{"formula": "BiNbO4", "sg": "Cmc21", "case": "+2% uniaxial strain along [010], other dimensions held", "xc": "r²SCAN", "average nearest-neighbor distance ⟨d_NN⟩ [Å]": 2.020, "shortest bond length from Nb to its first coordination sphere [Å]": 1.850, "distance from Nb to its farthest first-shell neighbor [Å]": 2.211}
{"formula": "H3Se2", "sg": "P1, no. 1", "xc": "rev-vdW-DF2", "remark": "doubtful", "directionally averaged hole effective mass (harmonic mean) [m0]": 2.002}